First-principles data

* Ca2CdSnF8 in P4mm, on the lattice of Ca2PbSnF8: HSE06@PBE calculated bandgap 3.38 eV
* K$_{2}$Hg$_{3}$Ge$_{2}$Se$_{8}$ in C2, at the lattice parameters of K$_{2}$Hg$_{3}$Ge$_{2}$S$_{8}$: HSE06@PBE calculated bandgap 1.51 eV
* SnGeSi$_{2}$O$_{8}$ in Imm2, pressure: 10 GPa: HSE06@PBE calculated bandgap 4.96 eV
* InAl2N3 in Cm, +0.8% biaxial strain in the (100) plane: PBE calculated bandgap 1.66 eV
* Zr$_{3}$SiO$_{8}$ in Immm: r2SCAN calculated bandgap 3.04 eV
* gallium telluride (GaTe), isolated sheet: HSE06@PBE calculated bandgap 2.03 eV
* NbMoN2 in Imm2, +3% biaxial strain in the (001) plane, other dimensions held: PBE calculated bandgap 0.00 eV
* Cd$_{2}$SSe in Cm: HSE06@PBE calculated bandgap 1.60 eV